First-principles data

Crystal & Symmetry & Case & Theory & Remark & Result & experiment \\
\hline
GeSiO4 & P1 & 25% unlike-species pairs, P1 ordering & r2SCAN+D3(BJ) & doubtful: it includes the strain energy of another functional's geometry & total energy minus that of the C2 configuration in which 75% of pairs are unlike -8.645 meV/atom & - \\
Li2Si2O5 & I41/a & - & DFT (PBEsol) & - & calculated minimum direct band gap 4.353 eV & - \\
ZnO & P42/mnm & -1.5% uniaxial strain along [100] & HSE06@PBE & - & calculated Eg 2.61 eV & unstrained ZnO (P63mc): band gap 3.2 eV (bulk) \\
PtPdSi2 & Pmc21 & biaxial ε∥ = -2%, (001) plane & DFT (PBE) & doubtful: the k-mesh, or the interpolation on it, may be too coarse & density of states within about 0.2 eV of the Fermi energy 0.255 states/eV per atom & - \\
KCdCl3 & Pm-3m & - & HSE06@PBE & - & calculated minimum direct band gap 4.039 eV & - \\
Sr3MnO5 & I4/mcm & - & PBE+U & - & lattice parameter a 6.896 Å; c 11.59 Å & - \\
Heusler VMn2Al & Fm-3m & - & DFT (PBEsol) & doubtful & net magnetization 0.49 Bohr magnetons per atom & saturation moment per atom 0.485 μB (L21, 5 K) \\
Tl3VSe4 & I-43m & - & r2SCAN+rVV10 & - & calculated Eg 1.77 eV & - \\
Ge3Si3N8 & Imm2 & biaxial ε∥ = -1.5%, (001) plane & DFT (PBEsol) & - & calculated Eg 2.07 eV & - \\
FePb2TaO6 & Fm-3m & - & DFT (PBEsol) & - & cell volume per atom 12.7 Å³ per atom & - \\
zinc-blende SiGe & - & - & GFN1-xTB (tight binding) & - & calculated minimum direct band gap 1.858 eV & - \\
Nb3TiO8 & P2/m & +1.5% uniaxial strain along [001], other dimensions held & DFT-LDA & - & calculated Eg 0.00 eV & - \\
Pt3NiGeSi3 & Pm & -2% uniaxial strain along [100] & DFT (PBEsol) & - & longest Ge–X distance (X = first-shell neighbor) 2.766 Å; ⟨ε⊥⟩ 0.683 % & - \\
In2GaAlSb4 & Pm & - & DFT (PBEsol) & - & E_f -0.09 eV atom⁻¹ & - \\
Ge5Si & P3m1 & 1 GPa & DFT (PBEsol) & - & lattice parameter a 3.973 Å; c 9.718 Å; ρ 4.890 g/cc; average nearest-neighbor distance 2.421 Å; min. Si–1NN distance 2.395 Å; longest Si–X distance (X = first-shell neighbor) 2.419 Å & - \\
Bi2InSbTe6 & - & freestanding sheet & HSE03 & doubtful & E_vac − E_VBM 5.41 eV & - \\